Calculations on a (001) slab of Cr₃Sr₂O₈ [P1̄] (top layer Sr, then 4 O, from the bulk band edges) with r2SCAN+U yield an electron affinity χ of 1.36 eV.

Calculations on Se on the As site (Se_As) in Cu₄KAsS₄ [P2₁] with r2SCAN with HSE06 band edges (remark: further charges may be stable) yield a ZPL of the conduction-band-to-defect transition (initial charge state +1) of 1.18 eV, a Franck-Condon shift d_FC for capture of an electron by a center of charge +1 of 0.17 eV, a mean energy of the phonons coupled to electron capture by a center of charge +1 of 53 meV, a configuration-coordinate crossing-point barrier for electron capture by the +1 charge state of 1.50 eV, a peak emission energy E_em for electron capture at charge +1 (if radiative) of 1.01 eV and an emission linewidth at room temperature for electron capture by the +1 charge state of 0.25 eV.

With HSE06 hybrid DFT, we obtain for a (001) slab of YbHCl [P4/nmm] (top layer Cl, then Yb, from the bulk band edges) an IP of 4.90 eV.

Calculations on a (130) slab of lithium indium double tungstate [C2/c] (top layer O (out of LiO), then half a plane of O, half a plane of In₂W₂O₂, O, half a plane of O, O, O, Li (out of LiO) and WO, from the bulk band edges) with HSE06 hybrid DFT yield an IP of 9.38 eV.